Calculated properties

When BaAc3SbTe3 in P4/mmm is calculated with r2SCAN+rVV10, the density ρ is 7.10 g/cm3, the formation energy with respect to competing phases is 13 meV atom⁻¹, the cohesive energy per atom is 4.81 eV per atom and the density of states at the Fermi level is 0.36 per eV per atom.

We ran r2SCAN+rVV10 on tungsten(IV) telluride in R3m, no. 160 and found that its density ρ is 9.38 g/cm3, its formation energy with respect to competing phases is 35 meV atom⁻¹ and its cohesive energy per atom is 4.55 eV per atom. When WTe2 (orthorhombic, Pmn21) is measured, the density is 9.43 g/cm³ (298 K).

We ran r2SCAN+rVV10 on Al19VTe10S20 in P1, no. 1 and found that its density ρ is 3.26 g/cm3, its formation energy with respect to competing phases is 26 meV atom⁻¹ and its cohesive energy per atom is 4.25 eV per atom.

We ran r2SCAN on CsNb30C15O6 in Cm, no. 8 and found that its density ρ is 6.99 g/cm3, its formation energy with respect to competing phases is 16 meV atom⁻¹, its cohesive energy per atom is 7.24 eV per atom and its density of states at the Fermi level is 0.31 per eV per atom.

When C14 Laves phase ThTc2 is calculated with r2SCAN, the density ρ is 12.26 g/cm3, the formation energy with respect to competing phases is -9 meV atom⁻¹, the cohesive energy per atom is 6.28 eV per atom and the density of states at the Fermi level is 0.72 per eV per atom.

We ran r2SCAN+rVV10 on Ag5AlTe4 in P1, no. 1 and found that its density ρ is 6.72 g/cm3, its formation energy with respect to competing phases is 63 meV atom⁻¹ and its cohesive energy per atom is 3.11 eV per atom.

When Ti2Nb2Pt5 in I4mm, no. 107 is calculated with r2SCAN, the density ρ is 14.79 g/cm3, the formation energy with respect to competing phases is 73 meV atom⁻¹, the cohesive energy per atom is 6.41 eV per atom and the density of states at the Fermi level is 0.69 per eV per atom.

When Ti8C3N4 in R-3m, no. 166 is calculated with PBEsol, the density ρ is 5.18 g/cm3, the formation energy with respect to competing phases is 25 meV atom⁻¹ and the density of states at the Fermi level is 0.27 per eV per atom.

We ran r2SCAN on VRhGa2 in P4/nmm, no. 129 and found that its density ρ is 8.70 g/cm3, its formation energy with respect to competing phases is 62 meV atom⁻¹, its cohesive energy per atom is 4.40 eV per atom and its density of states at the Fermi level is 0.70 per eV per atom.

We ran r2SCAN on Ti7Ta5Pd16 in P4/mmm, no. 123 and found that its density ρ is 11.12 g/cm3, its formation energy with respect to competing phases is 3 meV atom⁻¹, its cohesive energy per atom is 5.48 eV per atom and its density of states at the Fermi level is 0.70 per eV per atom.

When Cs7LaIr6O21 in P6_3/mmc, no. 194 is calculated with PBEsol, the density ρ is 7.03 g/cm3 and the formation energy with respect to competing phases is -13 meV atom⁻¹.

We ran r2SCAN on TiV2O7 in Pa-3, no. 205 and found that its density ρ is 2.77 g/cm3, its formation energy with respect to competing phases is -20 meV atom⁻¹ and its cohesive energy per atom is 6.14 eV per atom.

We ran r2SCAN+rVV10 on Ag2ZnSnTe2S2 in Fmm2 and found that its density ρ is 5.57 g/cm3, its formation energy with respect to competing phases is 114 meV atom⁻¹ and its cohesive energy per atom is 3.13 eV per atom.

When Sr2HgTeO6 in P2_1/c, no. 14 is calculated with r2SCAN, the density ρ is 6.89 g/cm3, the formation energy with respect to competing phases is 2 meV atom⁻¹ and the cohesive energy per atom is 4.28 eV per atom.

When CdBe4Te5 in I-4m2, no. 119 is calculated with r2SCAN+rVV10, the density ρ is 5.32 g/cm3, the formation energy with respect to competing phases is 34 meV atom⁻¹ and the cohesive energy per atom is 3.38 eV per atom.

We ran r2SCAN on Y2OS2 in Pnma, no. 62 and found that its density ρ is 4.29 g/cm3 and its cohesive energy per atom is 6.35 eV per atom.

When BaLaScOsSiO3 in Pbcm is calculated with r2SCAN, the density ρ is 7.08 g/cm3, the formation energy with respect to competing phases is 101 meV atom⁻¹, the cohesive energy per atom is 6.41 eV per atom and the density of states at the Fermi level is 0.21 per eV per atom.

When KSnAs in P-3m1, no. 164 is calculated with r2SCAN+rVV10, the density ρ is 4.15 g/cm3, the formation energy with respect to competing phases is 21 meV atom⁻¹ and the cohesive energy per atom is 2.97 eV per atom.

We ran r2SCAN on SrPbAl4O2(BO3)4 in R-3, no. 148 and found that its density ρ is 3.30 g/cm3, its formation energy with respect to competing phases is 44 meV atom⁻¹ and its cohesive energy per atom is 6.35 eV per atom.

When AuGaO2 in R-3m, no. 166 is calculated with r2SCAN, the density ρ is 10.26 g/cm3, the formation energy with respect to competing phases is -3 meV atom⁻¹ and the cohesive energy per atom is 4.28 eV per atom.

We ran r2SCAN+rVV10 on Rh4In12H in Cmmm, no. 65 (no spin) and found that its density ρ is 8.28 g/cm3, its cohesive energy per atom is 3.66 eV per atom and its density of states at the Fermi level is 0.274 per eV per atom.

When RhMoTe4 in Pmn2_1, no. 31 is calculated with r2SCAN+D4, the density ρ is 7.56 g/cm3, the formation energy with respect to competing phases is 82 meV atom⁻¹ and the density of states at the Fermi level is 0.19 per eV per atom.

We ran r2SCAN on LaZr3C2N2 in R-3m, no. 166 and found that its density ρ is 6.96 g/cm3, its formation energy with respect to competing phases is 34 meV atom⁻¹, its cohesive energy per atom is 7.10 eV per atom and its density of states at the Fermi level is 0.19 per eV per atom.

We ran r2SCAN on WMo2C3 in P-62m, no. 189 and found that its density ρ is 10.99 g/cm3, its formation energy with respect to competing phases is 1 meV atom⁻¹, its cohesive energy per atom is 7.18 eV per atom and its density of states at the Fermi level is 0.18 per eV per atom.

When Ba2Nb7O10 in I4/mmm, no. 139 is calculated with r2SCAN, the density ρ is 6.83 g/cm3, the formation energy with respect to competing phases is 61 meV atom⁻¹, the cohesive energy per atom is 6.63 eV per atom and the density of states at the Fermi level is 0.19 per eV per atom.

When Dy5Y3Pt2Al2 in F-43m, no. 216 is calculated with r2SCAN, the density ρ is 8.12 g/cm3 and the density of states at the Fermi level is 0.87 per eV per atom.

When CsAsO3 in P2_1/c, no. 14 is calculated with r2SCAN+rVV10, the density ρ is 4.32 g/cm3, the formation energy with respect to competing phases is -12 meV atom⁻¹ and the cohesive energy per atom is 4.20 eV per atom.

We ran r2SCAN+rVV10 on PmCd2F7 in I4/m and found that its density ρ is 6.64 g/cm3 and its formation energy with respect to competing phases is 50 meV atom⁻¹.

We ran r2SCAN on USeS in Pnma, no. 62 and found that its density ρ is 8.66 g/cm3, its formation energy with respect to competing phases is -28 meV atom⁻¹, its cohesive energy per atom is 5.38 eV per atom and its density of states at the Fermi level is 0.02 per eV per atom.

When beryllium difluoride in C2/m, no. 12 is calculated with r2SCAN+rVV10, the density ρ is 1.57 g/cm3, the formation energy with respect to competing phases is 32 meV atom⁻¹ and the cohesive energy per atom is 5.38 eV per atom. Experimentally, BeF2 (amorphous) has a density of 1.986 g/cm³ (298 K). Experimentally, BeF2 (cristobalite) has a cohesive energy of 4.94 eV per atom.

When Zn20Si20AsN39 in P1, no. 1 is calculated with r2SCAN, the density ρ is 4.92 g/cm3, the formation energy with respect to competing phases is 46 meV atom⁻¹ and the cohesive energy per atom is 4.82 eV per atom.

We ran r2SCAN+rVV10 on ZnAl6As4Se4 in I-4m2, no. 119 and found that its density ρ is 3.99 g/cm3 and its cohesive energy per atom is 3.91 eV per atom.